Calculated properties

SevenNet-0 (machine-learned potential) run on NbRu2Fe (P4/mmm) (remark: without LO-TO splitting) finished: top zone-centre optical mode = 198 1/cm
PBEsol run on LiFeF6 (R-3) (remark: without LO-TO splitting) finished: top zone-centre optical mode = 712 1/cm
MACE-MPA-0 (machine-learned potential) run on tetragonal RhNi3Pd2 (P4/mmm) (remark: without LO-TO splitting) finished: top zone-centre optical mode = 223 1/cm
r2SCAN+D3(BJ) run on C2H3AuClN (P21/m) (remark: without LO-TO splitting) finished: top zone-centre optical mode = 3117 1/cm
PET-OMat-S (machine-learned potential) run on tetragonal W5V2 (I4/mmm) (remark: without LO-TO splitting) finished: top zone-centre optical mode = 310 1/cm
MACE-MPA-0 (machine-learned potential) run on orthorhombic IrRh2Co2Pt3 (Fmmm) (remark: without LO-TO splitting) finished: top zone-centre optical mode = 231 1/cm
PBEsol run on HfMgTi2As2 (I4mm) (remark: without LO-TO splitting) finished: top zone-centre optical mode = 300 1/cm
PBEsol run on trigonal BaSnV2O8 (P-3m1) (remark: without LO-TO splitting) finished: top zone-centre optical mode = 971 1/cm
r2SCAN run on tetragonal Co2Ni3Al3 (P4/mmm) (remark: without LO-TO splitting) finished: top zone-centre optical mode = 362 1/cm
PET-MAD-S 1.6 (machine-learned potential) run on cubic ordered Cs0.75Rb0.25F (Im-3m) (remark: without LO-TO splitting) finished: top zone-centre optical mode = 152 1/cm
PBEsol run on tetragonal Rb2TaBr2I4 (I4/mmm) (remark: without LO-TO splitting) finished: top zone-centre optical mode = 214 1/cm
MACE-MPA-0 (machine-learned potential) run on tetragonal MgLa2CoCd (P4/mmm) (remark: without LO-TO splitting) finished: top zone-centre optical mode = 313 1/cm
SevenNet-0 (machine-learned potential) run on Ca2Zn7Al (P-4m2) (remark: without LO-TO splitting) finished: top zone-centre optical mode = 218 1/cm
PBEsol+D3(BJ) run on orthorhombic PbH3Br (Cmc21) (remark: without LO-TO splitting) finished: top zone-centre optical mode = 1776 1/cm
r2SCAN run on hexagonal TaZn3 (P-6m2) (remark: without LO-TO splitting) finished: top zone-centre optical mode = 222 1/cm
r2SCAN run on monoclinic Sc2GeO5 (C2/c), +2% strain along [010], no Poisson relaxation (remark: without LO-TO splitting) finished: top zone-centre optical mode = 825 1/cm
r2SCAN run on trigonal BaYO6I (P312) (remark: without LO-TO splitting) finished: top zone-centre optical mode = 703 1/cm
PBEsol run on BaAgLiSe2 (Cmme) (remark: without LO-TO splitting) finished: top zone-centre optical mode = 546 1/cm
MACE-MPA-0 (machine-learned potential) run on tetragonal Pb2CuO2ClBr (I4mm) (remark: without LO-TO splitting) finished: top zone-centre optical mode = 451 1/cm
GFN1-xTB (tight binding) run on trigonal Ge4Si7C (P3m1) (remark: without LO-TO splitting) finished: top zone-centre optical mode = 507 1/cm
vdW-DF2 run on trigonal PbSn2S3 (P-3m1), at the lattice parameters of PbSn2Se3 (remark: without LO-TO splitting) finished: top zone-centre optical mode = 191 1/cm
MACE-MPA-0 (machine-learned potential) run on tetragonal Co4Mo3 (I4/mmm) (remark: without LO-TO splitting) finished: top zone-centre optical mode = 192 1/cm
PET-MAD-S 1.6+D3(BJ) (machine-learned potential) run on cubic H8As2ClF (F-43m) (remark: without LO-TO splitting) finished: top zone-centre optical mode = 2233 1/cm
GFN1-xTB (tight binding) run on hexagonal ScTi3N4 (P63/mmc) (remark: without LO-TO splitting) finished: top zone-centre optical mode = 402 1/cm
SevenNet-l3i5 (machine-learned potential) run on trigonal Fe3PtNi2 (P3m1) (remark: without LO-TO splitting) finished: top zone-centre optical mode = 421 1/cm
PET-MAD-S 1.6 (machine-learned potential) run on trigonal Zr3VC2P2 (P-3m1) (remark: without LO-TO splitting) finished: top zone-centre optical mode = 538 1/cm
PBEsol run on tetragonal BaAg2AlS4 (I-42m) (remark: without LO-TO splitting) finished: top zone-centre optical mode = 427 1/cm
r2SCAN+D3(BJ) run on orthorhombic C2H6Cl5TaTe (Cmc21), 2 GPa (remark: without LO-TO splitting) finished: top zone-centre optical mode = 3202 1/cm
MACE-MPA-0 (machine-learned potential) run on CaAg6Pb2 (P4/mmm) (remark: without LO-TO splitting) finished: top zone-centre optical mode = 138 1/cm
PET-OMat-S (machine-learned potential) run on Y2Sn3Si2 (C2/m) (remark: without LO-TO splitting) finished: top zone-centre optical mode = 348 1/cm
PBEsol run on trigonal MgCd2HgTe4 (P3m1) (remark: without LO-TO splitting) finished: top zone-centre optical mode = 254 1/cm
MACE-MPA-0 (machine-learned potential) run on Ga2SbPAs2 (P3m1) (remark: without LO-TO splitting) finished: top zone-centre optical mode = 350 1/cm